[DFT (PBEsol)] Pb4Sn4S2Te5Se (P2/m): ΔH_f = -0.38 eV/atom
[DFT-LDA] Ti4FeZn (P4/mmm) (remark: doubtful: it includes the strain energy of another functional's geometry): ΔH_f = -0.25 eV/atom
[r2SCAN meta-GGA] LiAgC2 (P-6m2), (11-20)-oriented surface, 9.4 Å thick: EA = 4.25 eV
[DFT-LDA] Tl2CuAsO4 (P21), neutral Tl vacancy (3-fold site), 32-atom cell, from the pure elements (remark: doubtful: it includes the strain energy of another functional's geometry): formation enthalpy = 2.02 eV
[HISS] anti-Th3P4-type Gd4Sb3, P_Sb defect, 1-in-12 replacement: near-Fermi-level density of states (DOS, window half-width ≈ 0.4 eV) = 0.256 states/eV per atom, spin polarization around the Fermi energy = 69.05 %, total magnetic moment per cell = 124 Bohr magnetons, maximum local spin moment = 7.478 Bohr magnetons
[LDA (VWN)] Zr3RuLi2 (P4/mmm): theoretical VBM–CBM gap = 0.00 eV
[r2SCAN meta-GGA] MgPd3P, (010) surface slab, thickness t ≈ 8 Å (ordered-cell indices): work function = 4.54 eV
[HSE06 hybrid DFT] HgZnTe2 (I-42d), (110) surface, 11.1 Å film: ionization potential (IP) = 5.50 eV
[r2SCAN+rVV10] SrGe2As2 (R-3m), 2D slab, 1-layer: EA = 3.69 eV
[DFT (PBEsol)] UCu2As2 (P-3m1), (11-20)-oriented surface, 6.0 Å thick: specific surface energy = 1.23 J m⁻²
[DFT-LDA] PdNi4Cu4 (I4/mmm): magnetization M = 0.07 μ_B/atom
[HSE06 hybrid DFT] IrAl3 (P63/mmc), Ga substituting for Al (11-fold site), 1.85% Ga: near-Fermi-level density of states (DOS, window half-width ≈ 0.4 eV) = 0.172 states/eV per atom
[r2SCAN meta-GGA] Sr6GeO8 (Fm-3m): cell length a = 10.02 angstrom
[MGGAC] CuAl7 (Fm-3m), Ag substituting for Cu, 12.5% Ag (remark: doubtful: the k-mesh, or the interpolation on it, may be too coarse): near-Fermi-level density of states (DOS, window half-width ≈ 0.4 eV) = 0.293 states/eV per atom
[r2SCAN meta-GGA] δ-Al3Ni2 (P-3m1), Cu_Al defect (6-fold site), 1-in-18 replacement: near-Fermi-level density of states (DOS, window half-width ≈ 0.4 eV) = 0.318 states/eV per atom
[HSE06 hybrid DFT] Mg8YAg4 (C2/m), neutral Ag vacancy, 26-atom cell: near-Fermi-level density of states (DOS, window half-width ≈ 0.4 eV) = 0.449 states/eV per atom
[HSE06 hybrid DFT] BaGeP2 (I-42d), Ge_P[0] defect, periodic cell with 32 atoms: theoretical widest band gap in the vicinity of the Fermi level = 0.810 eV, theoretical HOMO-LUMO gap = 0.000 eV
[HSE06 hybrid DFT] Nb8V2Mo, (100) surface slab, around 8 Å in thickness, indices relative to the ordered structure's axes, outermost V exchanged for Ta: theoretical VBM–CBM gap = 0.00 eV
[r2SCAN meta-GGA] TaWN (P4/nmm): elastic tensor component C33 = 554.6 GPa, elastic tensor component C44 = 162.8 GPa, polycrystalline Poisson's ratio ν (Hill average) = 0.261, longitudinal wave speed c_L in a polycrystal = 5.937 km s⁻¹, transverse sound velocity v_t of the polycrystalline aggregate = 3.376 km s⁻¹, Debye temperature from elastic wave velocities = 482.3 K
[SG4] Y2Pd2Cu3 (C2/m), (100)-oriented surface, 13.3 Å thick: work function = 3.27 eV
[HSE06 hybrid DFT] Ir3PtAl4 (P4/mmm), Al_Pt[0] defect, supercell size: 32 atoms, reference: pure elements (remark: doubtful: it includes the strain energy of another functional's geometry): formation enthalpy = 2.59 eV
[DFT (PBEsol)] Ta4Pt (P-1): bulk modulus B_0 = 230 GPa
[HSE03] Ba2IrO3 (Immm), (001)-oriented surface, 13.3 Å thick (remark: doubtful: it includes the strain energy of another functional's geometry): specific surface energy = 0.46 J m⁻²
[vdW-DF2] Sc2FeRu3C2P2 (Cm) (remark: doubtful: it includes the strain energy of another functional's geometry): mixing enthalpy with respect to Cmcm ScFe2CP and Cmcm ScRu2CP = 11.82 meV atom⁻¹